{"compound": "α-cristobalite SiO2(101) with 4.9 Q³ silanols/nm²", "system": "C atom (in C10H10O3Y; bonded to H, O and 2 C; one of 2 alike) of the adsorbed product of the step O-Y(C5H5)2* + O3 → O-Y(C5H5)(C5H5O3)* (earlier: YCp3 binds at O-H and loses Cp as CpH), coverage 0.61 per nm²", "method": "r2SCAN+rVV10", "remark": "the product may have lower forms", "bonded C–H distance [Å]": 1.09, "bonded C–O distance [Å]": 1.45, "shortest C–C bond [Å]": 1.51, "d_max(C–C) [Å]": 1.58, "height along the surface normal, measured from the adsorbate-free slab's topmost heavy atom [Å]": 1.2}